formula	symmetry	method	remark	atomic volume [Å³/atom]
orthorhombic Co1 Fe4 Ni3	Fmm2, no. 42	MEAM (force field)	not the ground state	11.5